Computed values

Ba₂Cu₂AsSbF₂ [P4mm], -1.2% biaxial strain parallel to (001) by PET-MAD-S 1.6 (machine-learned potential) -> energy relative to the unstrained cell 0.934 meV/atom, mean in-plane stress, positive in tension -0.625 GPa
Co₂Al₅ [P6₃/mmc], +0.8% biaxial strain parallel to (112̄0) by EAM (force field) (remark: doubtful: the cells may differ in a second way, such as a distortion that only some of them made, so their differences needn't come from the stated change) -> energy relative to the unstrained cell -4.797 meV/atom, mean in-plane stress, positive in tension -2.711 GPa